{"formula": "ionizing collision of an electron with a free CFClI molecule producing CFI + Cl⁺ + 2e", "xc": "ωB97M-V//ωB97X-D3(BJ)", "remark": "not checked against measurements", "thermodynamic threshold (T = 0 K) [eV]": 15.70}
{"formula": "gas-phase ion-pair formation e⁻ + Zr(NEt2)2 → Zr(NEt2)⁻ + NEt2⁺ (rearranged) + e⁻", "xc": "B2GP-PLYP-D3(BJ)//ωB97X-D3(BJ)", "remark": "not checked against measurements; a ground state's spin is unsure; spin-contaminated; an electronic state is unsure", "thermodynamic threshold (T = 0 K) [eV]": 8.65}
{"formula": "the gas-phase dissociative ionization e⁻ + CH2FCHF → CH2FCH + F⁺ + 2 e⁻", "case": "parent molecule: 1,2-difluoroethyl radical", "xc": "r2SCAN-D4//ωB97X-D3(BJ)", "remark": "not checked against measurements; a ground state's spin is unsure", "thermodynamic threshold (T = 0 K) [eV]": 22.67}
{"formula": "the gas-phase dissociative ionization e⁻ + CF3CH2OCF2CHF2 → CHF2CF2O⁺ (rearranged) + CF3CH2 + 2 e⁻", "case": "parent molecule: 1,1,2,2-tetrafluoroethyl 2,2,2-trifluoroethyl ether", "xc": "B2GP-PLYP-D3(BJ)//ωB97X-D3(BJ)", "remark": "this method's mean absolute error is over its lab check's limit", "thermodynamic threshold (T = 0 K) [eV]": 11.25}
{"formula": "the gas-phase dissociative ionization e⁻ + InMe2(NH3) → InMe2⁺ + NH3 + 2 e⁻", "xc": "PBE0-D3(BJ)//ωB97X-D3(BJ)", "remark": "not checked against measurements", "thermodynamic threshold (T = 0 K) [eV]": 6.30}
{"formula": "ionizing collision of an electron with a free AsHI molecule producing AsH + I⁺ + 2e", "xc": "PBE0-D3(BJ)//ωB97X-D3(BJ)", "remark": "not checked against measurements", "thermodynamic threshold (T = 0 K) [eV]": 12.52}
{"formula": "C–H bond cleavage on electron attachment to gas-phase CH giving H⁻ and neutral C", "xc": "CCSD(T)//ωB97X-D3(BJ)", "remark": "not checked against measurements", "thermodynamic threshold (T = 0 K) [eV]": 2.70}
{"formula": "polar dissociation of an isolated PCl2(SH) molecule to PCl2⁺ and SH⁻ by electron impact", "xc": "ωB97M-V//ωB97X-D3(BJ)", "remark": "not checked against measurements", "thermodynamic threshold (T = 0 K) [eV]": 8.89}
{"formula": "ionizing collision of an electron with a free SiH2(NCO) molecule producing SiH(NCO) + H⁺ + 2e", "xc": "PBE0-D3(BJ)//ωB97X-D3(BJ)", "remark": "not checked against measurements", "thermodynamic threshold (T = 0 K) [eV]": 16.25}
{"formula": "gas-phase dissociative ionization e⁻ + Se(tBu)Cl → Se(tBu)⁺ + Cl + 2 e⁻", "xc": "r2SCAN-D4//ωB97X-D3(BJ)", "remark": "not checked against measurements", "thermodynamic threshold (T = 0 K) [eV]": 11.09}
{"formula": "the gas-phase ion-pair formation e⁻ + Mo(CO)3(NH3) → Mo(CO)3⁻ + NH3⁺ + e⁻", "xc": "PBE0-D3(BJ)//ωB97X-D3(BJ)", "remark": "not checked against measurements", "thermodynamic threshold (T = 0 K) [eV]": 10.03}
{"formula": "gas-phase dissociative electron attachment e⁻ + TaF5(NCMe) → TaF4(NCMe)⁻ + F", "case": "NCMe: acetonitrile", "xc": "PBE0-D3(BJ)//ωB97X-D3(BJ)", "remark": "not checked against measurements", "thermodynamic threshold (T = 0 K) [eV]": 4.10}
{"formula": "gas-phase ion-pair formation e⁻ + CH2=CMeCOOMe → CH3OC(O)CCH2⁺ (rearranged) + CH3⁻ + e⁻", "case": "parent molecule: methyl methacrylate", "xc": "PBE0-D3(BJ)//ωB97X-D3(BJ)", "remark": "not checked against measurements", "thermodynamic threshold (T = 0 K) [eV]": 12.40}
{"formula": "the gas-phase dissociative ionization e⁻ + SnMe2F2 → SnMeF2⁺ + CH3 + 2 e⁻", "xc": "B2GP-PLYP-D3(BJ)//ωB97X-D3(BJ)", "remark": "not checked against measurements", "thermodynamic threshold (T = 0 K) [eV]": 11.24}
{"formula": "dissociative attachment process e + SiFBrI → Br⁻ + SiFI in the gas phase", "xc": "ωB97M-V//ωB97X-D3(BJ)", "remark": "not checked against measurements", "thermodynamic threshold (T = 0 K) [eV]": -1.27}
{"formula": "the gas-phase dissociative ionization e⁻ + InH2(OH2) → InH2 + H2O⁺ + 2 e⁻", "xc": "CCSD(T)//ωB97X-D3(BJ)", "remark": "not checked against measurements", "thermodynamic threshold (T = 0 K) [eV]": 12.89}
{"formula": "the gas-phase dissociative ionization e⁻ + AlMe(Me-amd) → AlMe⁺ + Me-amd + 2 e⁻", "case": "Me-amd: N,N'-dimethylacetamidinato", "xc": "r2SCAN-D4//ωB97X-D3(BJ)", "remark": "not checked against measurements", "thermodynamic threshold (T = 0 K) [eV]": 11.09}
{"formula": "the gas-phase dissociative ionization e⁻ + Ru(acac)(cod) → Ru(cod)⁺ + acac + 2 e⁻", "case": "acac: acetylacetonato, cod: 1,5-cyclooctadiene", "xc": "ωB97M-V//ωB97X-D3(BJ)", "remark": "not checked against measurements", "thermodynamic threshold (T = 0 K) [eV]": 10.34}
{"formula": "SeO⁻ formation through loss of neutral OH in DEA to gaseous SeO(OH)", "xc": "PBE0-D3(BJ)//ωB97X-D3(BJ)", "remark": "not checked against measurements", "thermodynamic threshold (T = 0 K) [eV]": 1.15}
{"formula": "gas-phase dissociative electron attachment e⁻ + Zr(OMe)4(CO) → Zr(OMe)4⁻ + CO", "xc": "B2GP-PLYP-D3(BJ)//ωB97X-D3(BJ)", "remark": "not checked against measurements", "thermodynamic threshold (T = 0 K) [eV]": 0.73}
{"formula": "gas-phase dissociative electron attachment e⁻ + MgEt(NH2) → Mg(NH2)⁻ + C2H5", "xc": "ωB97M-V//ωB97X-D3(BJ)", "remark": "not checked against measurements", "thermodynamic threshold (T = 0 K) [eV]": 1.43}
{"formula": "electron-impact polar dissociation of CdH gas to H⁻ + Cd⁺", "xc": "PBE0-D3(BJ)//ωB97X-D3(BJ)", "remark": "not checked against measurements", "thermodynamic threshold (T = 0 K) [eV]": 8.95}
{"formula": "the gas-phase dissociative ionization e⁻ + YMe2(OH) → YMe2 + OH⁺ + 2 e⁻", "xc": "B2GP-PLYP-D3(BJ)//ωB97X-D3(BJ)", "remark": "not checked against measurements", "thermodynamic threshold (T = 0 K) [eV]": 18.34}
{"formula": "the gas-phase ion-pair formation e⁻ + RhO(OH)2 → Rh(OH)2⁺ + O⁻ + e⁻", "xc": "r2SCAN-D4//ωB97X-D3(BJ)", "remark": "not checked against measurements; a ground state's spin is unsure", "thermodynamic threshold (T = 0 K) [eV]": 11.98}
{"formula": "the gas-phase dissociative ionization e⁻ + SiHBr2I → SiHBrI + Br⁺ + 2 e⁻", "xc": "CCSD(T)//ωB97X-D3(BJ)", "remark": "not checked against measurements", "thermodynamic threshold (T = 0 K) [eV]": 15.46}
{"formula": "dissociative ionization of gaseous Mo(C2H4) by electron impact yielding Mo⁺ + C2H4 + 2 e⁻", "xc": "ωB97M-V//ωB97X-D3(BJ)", "remark": "not checked against measurements", "thermodynamic threshold (T = 0 K) [eV]": 7.62}
{"formula": "gas-phase dissociative ionization e⁻ + LaCl2(OMe) → LaCl2⁺ + OCH3 + 2 e⁻", "xc": "B2GP-PLYP-D3(BJ)//ωB97X-D3(BJ)", "remark": "not checked against measurements", "thermodynamic threshold (T = 0 K) [eV]": 10.91}
{"formula": "gas-phase dissociative electron attachment e⁻ + TiF2(NMe2) → TiF(NMe2) + F⁻", "xc": "r2SCAN-D4//ωB97X-D3(BJ)", "remark": "not checked against measurements", "thermodynamic threshold (T = 0 K) [eV]": 3.33}
{"formula": "the gas-phase dissociative ionization e⁻ + Mo(CO)5(PF3) → Mo(CO)5⁺ + PF3 + 2 e⁻", "xc": "B2GP-PLYP-D3(BJ)//ωB97X-D3(BJ)", "remark": "not checked against measurements", "thermodynamic threshold (T = 0 K) [eV]": 10.19}
{"formula": "the gas-phase dissociative ionization e⁻ + AlH3(PMe3) → AlH2(PMe3) + H⁺ + 2 e⁻", "xc": "PBE0-D3(BJ)//ωB97X-D3(BJ)", "remark": "not checked against measurements", "thermodynamic threshold (T = 0 K) [eV]": 17.02}
{"formula": "ionizing electron–W(CO)4(N2) collision in the gas phase that yields the W(CO)3(N2) cation, a neutral CO fragment and 2 free electrons", "xc": "PBE0-D3(BJ)//ωB97X-D3(BJ)", "remark": "not checked against measurements", "thermodynamic threshold (T = 0 K) [eV]": 10.04}
{"formula": "the gas-phase dissociative ionization e⁻ + SiF2(OiPr) → SiF2 + OiPr⁺ (rearranged) + 2 e⁻", "xc": "ωB97M-V//ωB97X-D3(BJ)", "remark": "not checked against measurements; unsure, as CCSD(T) disagrees", "thermodynamic threshold (T = 0 K) [eV]": 8.27}